Computed values

With LDA, we obtain for A15 W (remark: doubtful) a density of states N(E) averaged over approximately E_F ± 0.2 eV of 0.481 states/eV per atom.

With HSE06, we obtain for Pd2MgCu3 [P4/mmm] (on the lattice of Pd2AgCu3) a density of states N(E) averaged over approximately E_F ± 0.2 eV of 0.255 states/eV per atom.

With SCAN, we obtain for Ti2RuRh [Fm-3m, No. 225] a density of states N(E) averaged over approximately E_F ± 0.2 eV of 0.880 states/eV per atom and a mean carrier speed at the Fermi energy of 3.450 10⁵ m/s.

Calculations on Zr2PdNiCu2In2 [P-4m2] with HSE06 yield a density of states N(E) averaged over approximately E_F ± 0.2 eV of 0.285 states/eV per atom.

Calculations on TaVSi2P2 [P4mm, No. 99] (on the lattice of TaVSi2As2) with WC yield a density of states N(E) averaged over approximately E_F ± 0.2 eV of 0.312 states/eV per atom.

Calculations on Cd3Pt4Li [I4/mmm, No. 139] with r2SCAN yield a density of states N(E) averaged over approximately E_F ± 0.2 eV of 0.296 states/eV per atom.

With r2SCAN, we obtain for HgZnPb2Bi4 [I-4] a density of states N(E) averaged over approximately E_F ± 0.2 eV of 0.201 states/eV per atom.

With HSE06, we obtain for Zr4WCr [P4/mmm, No. 123] a density of states N(E) averaged over approximately E_F ± 0.2 eV of 0.875 states/eV per atom, a near-E_F spin polarization of 10.51 % and a maximum local spin moment of 3.781 μ_B.

Calculations on Ti4InSiN2 [P-6m2, No. 187] with mBEEF yield a density of states N(E) averaged over approximately E_F ± 0.2 eV of 0.498 states/eV per atom.

With optB88-vdW, we obtain for CuZn2Ge [Pmm2] a density of states N(E) averaged over approximately E_F ± 0.2 eV of 0.306 states/eV per atom and a mean carrier speed at the Fermi energy of 9.426 10⁵ m/s.

Calculations on FePt2Ni [P4/mmm] (-2.25% uniaxial strain along [001]) with r2SCAN yield a density of states N(E) averaged over approximately E_F ± 0.2 eV of 0.574 states/eV per atom, a mean carrier speed at the Fermi energy of 4.318 10⁵ m/s, a near-E_F spin polarization of -56.49 %, a maximum local spin moment of 3.488 μ_B, a strain energy of 3.907 meV atom⁻¹ and an applied uniaxial stress (σ > 0 for tension) of -4.122 GPa.

With LDA, we obtain for YAuC2 [Amm2] (on the lattice of YRhC2) a density of states N(E) averaged over approximately E_F ± 0.2 eV of 0.233 states/eV per atom and a mean carrier speed at the Fermi energy of 5.201 10⁵ m/s.